Calculated properties

Calculations on PbIBr2 (C2/m) with HSE06+D3 yield an average distance from the Pb site to its 4 nearest neighbors of 2.715 Å.
Calculations on FeCaPbN2 (C2/m) with GGA-PBEsol (remark: doubtful) yield an average distance from the Pb site to its 4 nearest neighbors of 2.641 Å.
With r2SCAN+D3(BJ), we obtain for PbF4 (C2/c) an average distance from the Pb site to its 4 nearest neighbors of 2.171 Å.
With GGA-PBEsol, we obtain for ZnPbMg2Te4 (Cm) an average distance from the Pb site to its 4 nearest neighbors of 3.082 Å.
With HSE, we obtain for Cd5Pb3S7Te (Cm) an average distance from the Pb site to its 4 nearest neighbors of 2.859 Å.
With HSE, we obtain for Pb3ZnO4 (Amm2) (remark: doubtful: two programs disagree under PBEsol) an average distance from the Pb site to its 4 nearest neighbors of 2.409 Å.
Calculations on ordered PbHgSe0.5Te1.5 (Cm) with r²SCAN yield an average distance from the Pb site to its 4 nearest neighbors of 3.167 Å.
With HSE, we obtain for Pb2Cd3Se3TeS (Cm) an average distance from the Pb site to its 4 nearest neighbors of 3.025 Å.
With r²SCAN, we obtain for PbBePSb (Cc) an average distance from the Pb site to its 4 nearest neighbors of 2.776 Å.
With r²SCAN, we obtain for Pb2Hg3S2Te3 (Cm) an average distance from the Pb site to its 4 nearest neighbors of 3.059 Å.
Calculations on ordered PbTe0.5S0.25Se0.25 (Cm) with GGA-PBEsol yield an average distance from the Pb site to its 4 nearest neighbors of 3.025 Å.